## intermetallic La3YGa4 [P4/mmm], neutral antisite La on the Y sublattice, calculated in a cell of 32 atoms
r²SCAN+SOC results
density of electronic states g(E) within roughly 0.4 eV on either side of the Fermi level: 0.541 states/eV per atom

## intermetallic Ca2Au4AgAl3 [P-4m2], neutral Au-site vacancy (site 1 of 3), 30-atom supercell, referenced to the pure elements
r²SCAN+rVV10 results
formation energy: 1.22 eV

## cubic TiH2
DFT (LDA) results
mean Fermi speed: 1.914 10⁵ m/s

## ordered CoSbTe0.75S0.25 [P1]
MACE-MPA-0 (machine-learned potential) results
formation energy from the elements: -0.23 eV/atom

## CdZnGeO4 [Cm], neutral Cd-site vacancy (5-fold site), 28-atom supercell, referenced to the pure elements
DFT-r2SCAN results
formation energy: 4.72 eV

## Ga3B2P3Sb2 [R3m], (11-20) surface, 5.6 Å film
DFT (LDA) results
ionisation energy: 5.04 eV

## intermetallic Ba2Ag6In(10-11) slab [P-3m1], 8.2 Å thick layer
DFT-HSE06 results
remark: doubtful: it includes the strain energy of another functional's geometry
surface energy γ: 0.64 J/m²

## Cs2ZnCl3F2 [Amm2]
DFT-r2SCAN results
mean shortest distance from Cl to any other atom: 2.383 angstrom

## ordered Ta1.25Nb0.75C [Cm], neutral Nb-site vacancy (site 1 of 3), calculated in a cell of 36 atoms
r²SCAN+D3(BJ)-ATM results
density of electronic states g(E) within roughly 0.4 eV on either side of the Fermi level: 0.365 states/eV per atom

## bixbyite Y2O3, substitutional Gd impurity at the Y site (site 2 of 2), 1 in every 16 substituted
HSEsol results
calculated largest energy gap near the Fermi level: 5.566 eV
calculated ε(lowest unoccupied) − ε(highest occupied): 5.566 eV
net spin magnetisation per cell: 7 μB
largest local magnetic moment (spin contribution): 6.919 μB
measured: undoped Y2O3 (Ia-3): band gap 5.6 eV (approximate)

## Pd3Bi [Pmma], (100) surface, 11.7 Å film
DFT-r2SCAN results
average nearest-neighbor distance: 2.818 angstrom
geometric slab thickness excluding atomic radii: 9.536 angstrom
minimum nearest-neighbour distance: 2.788 angstrom

## intermetallic Ta5Mo4Ni [P4/mmm]
EAM (force field) results
bulk modulus: 202 GPa